Computed values

With PBEsol+DMFT, we obtain for RuBa2N2 (I4/mmm) a largest long-lived d-shell local moment in the paramagnetic state of 0.041 μ_B and a largest instantaneous d-electron local moment of 1.332 μ_B.
Calculations on TaNiSi (P-6m2) with OFR2 yield a volume of 13 Å³ per atom.
With PET-OMAD-S (machine-learned potential), we obtain for RuMoNbC (P-6m2) a volume of 13 Å³ per atom.
Calculations on Ta2VN3 (Cm) (on the lattice of Ta2NbN3) with DFT-LDA yield a DOS within ~0.2 eV of E_F of 0.092 states/eV per atom.
Calculations on D022 VNi3 (I4/mmm) with DFT (PBEsol) yield a DOS within ~0.2 eV of E_F of 0.661 states/eV per atom and a Fermi velocity averaged over the Fermi surface of 2.734 10⁵ m/s.
With DFT (PBEsol), we obtain for TlGaInSb3 (Cc) a formation energy of 0.0 eV per atom.
Calculations on Ba2SrNBi (P4/mmm) with DFT (PBEsol) yield a Voigt–Reuss–Hill shear modulus of 29.58 GPa, an isotropic Young's modulus in the Voigt–Reuss–Hill (VRH) scheme of 71.74 GPa, an elastic stiffness c11 of 78.15 GPa, an elastic stiffness c12 of 21.56 GPa, an elastic stiffness c13 of 22.02 GPa and an elastic stiffness c33 of 87.34 GPa.
With r2SCAN+D3(BJ), we obtain for Ca2AsPS6 (R3) (-0.5% (0001) biaxial strain) a volume of 24 Å³ per atom.
Calculations on In3As2Sb (Cmc21) with DFT (PBEsol) yield a formation energy of -0.1 eV per atom.
With MACE-MPA-0 (machine-learned potential), we obtain for Cu3N (Pm-3m) (+3% uniaxial strain along [111]) a wavenumber of the lowest-lying optical phonon at the Brillouin zone centre (negative if imaginary) of 78.28 cm-1.
Calculations on Al2Pt4TiSc (P4/mmm) (keeping the ScTiNi4Al2 lattice) with WC yield a DOS within ~0.2 eV of E_F of 0.570 states/eV per atom.
Calculations on Pb3C2Ge (Imm2) with DFT-LDA yield a wavenumber of the lowest-lying optical phonon at the Brillouin zone centre (negative if imaginary) of 46.93 cm-1.
Calculations on TlNiCoMn (F-43m) (keeping the MnCoNiSn lattice) with DFT (PBEsol) yield a total magnetic moment per atom of 1.2 μB/atom.
Calculations on Al2Cu2PtIrHf2 (P-4m2) with DFT (PBEsol) yield a DOS within ~0.2 eV of E_F of 0.500 states/eV per atom.
Calculations on AlCuNiTi (F-43m) (under an applied pressure of 12 GPa) with r2SCAN meta-GGA yield a cell parameter a of 5.785 Å, a density of 6.761 g/cm³, an average distance from each atom to its closest neighbor of 2.505 Å, a shortest center-to-vertex distance in the Ti coordination polyhedron of 2.505 Å, a distance from Ti to its farthest first-shell neighbor of 2.505 Å and a volume change of -6.136 %.
Calculations on Bi2SrO4 (C2/m) (ε = +2% along [001], all other strain components zero) with rVV10 yield a calculated energy band gap of 2.3 eV.
With r2SCAN+D3(BJ)-ATM, we obtain for HgLi2SiS3Se (Cm) a volume of 21 Å³ per atom.
With SOGGA11, we obtain for BaCaBiPO6 (R3) a hole eff. mass (directional harmonic avg.) of 1.621 m₀.
Calculations on Mg4CdS2Se3 (Imm2) with r2SCAN+SOC (remark: doubtful: it includes the strain energy of another functional's geometry) yield a formation energy of -1.4 eV per atom.
Calculations on InCuPdTi (F-43m) with HSE06 hybrid DFT yield a volume of 16 Å³ per atom.
With SevenNet-0 (machine-learned potential), we obtain for Pd4Sc3Y (P4/mmm) (remark: without LO-TO splitting) a highest-frequency Γ mode without LO–TO splitting of 196 cm-1.
With r2SCAN meta-GGA, we obtain for CoSnGe (F-43m) a ρ(300 K) of 21 μΩ cm.
With optB88-vdW, we obtain for ordered ZnS0.5Se0.5 (R3m) (+1% (0001) biaxial strain) a volume of 22 Å³ per atom.
Calculations on Ti2NbTa3C6 (P3m1) with r2SCAN meta-GGA yield a ρ(300 K) of 23 μΩ cm.